{"compound": "tephroite (Mn2SiO4)", "lab value": "ordered moment = 2.56 μB (tephroite, single crystal, for Mn, 20 K, M1 site, antiferromagnetic component, in applied magnetic field, polarized neutron diffraction)", "method": "r2SCAN+U", "largest local spin moment inside an integration sphere [Bohr magnetons]": 4.26, "average spin splitting within 1 eV below the valence band maximum [eV]": 0.018, "mean spin splitting ⟨ΔE_s⟩ of the empty bands (lowest 1 eV) [eV]": 0.005, "E(best non-AM order) − E(best AM order) [meV per magnetic atom]": 1.6}
{"compound": "MnFe2Ti3(PO4)6", "space_group": "P1", "method": "r2SCAN+U", "largest local spin moment inside an integration sphere [Bohr magnetons]": 4.13}
{"compound": "Sr3LaCo2O8", "space_group": "Cm", "method": "r2SCAN+U", "largest local spin moment inside an integration sphere [Bohr magnetons]": 2.84}
{"compound": "V2NiPd9", "space_group": "P4/mmm", "method": "r2SCAN meta-GGA", "largest local spin moment inside an integration sphere [Bohr magnetons]": 1.65}